Calculated properties

| formula | case | method | remark | result |
|---|---|---|---|---|
| (010)-oriented monoclinic ZrO2 between two (001)-oriented TiN electrodes | Ti atom (bonded to 5 N at 2.05 to 2.16 Å; 2.1 Å from the defect's centre; in the electrode's outer plane) at an O vacancy (2.0 Å into the monoclinic ZrO2(010) from the electrode's outer plane) in a stack | PBEsol ΔSCF on r2SCAN geometries | atoms' shifts narrowly missed their lab check; one small model of the interface; the stack has a lower, rebuilt form; the stack's own moments are left out | Ti 2p chemical shift relative to the same atom in the absence of the defect -0.36 eV; initial-state contribution to the Ti 2p core-level shift relative to the same atom without the defect -0.43 eV; ΔEB^final(Ti 2p), screening term only, vs. the same atom without the defect 0.07 eV |
| an antiparallel bilayer of CdI2-type ZnI2 in AbC AcB stacking | sites lettered from the bottom, anions in capitals | rev-vdW-DF2 with spin-orbit coupling | not checked against measurements | E_VBM(Γ) − E_vac (top side) -5.862 eV; layer 1 contribution to the VBM (layers counted from the bottom) 59 %; layer 2 contribution to the VBM (layers counted from the bottom) 41 %; M-valley conduction band edge Ec relative to the vacuum level on the upper side -4.345 eV; fraction of the CBM state localized on layer 1 from the bottom 38 %; fraction of the CBM state localized on layer 2 from the bottom 62 % |
| Al0.67Sc0.33N with dual cation substitution by Mg (4.17%) and Hf (4.17%) in the layered-hexagonal (h-BN-type) phase, layers held planar | fully relaxed Al28Sc16Hf2Mg2N48 supercell, one special quasi-random structure | HSE06 on r2SCAN+rVV10 geometries | this method missed its lab check | calculated energy gap (counting any defect levels) 2.5 eV |
| a-GaZnO (Ga:Zn = 5:1) | Ga atom (bonded to 4 O; 2.73 Å from the defect) at interstitial H (charge +1; as a hydroxyl; nearest metals Ga at 2.3 Å, Zn at 2.3 Å, Ga at 2.6 Å, Ga at 2.7 Å and Ga at 2.8 Å) | r²SCAN | not checked against measurements; a learned potential made the glass; includes a lasting rearrangement of the glass; without the cell's charged background, about 0.2 eV higher per unit of positive charge; with the core hole its sign may differ | initial-state Ga 1s core-level binding energy shift relative to the Ga average in the defect-free film -0.28 eV; initial-state Ga 1s core-level shift (CLS) from the same atom's binding energy in the pristine structure 0.12 eV |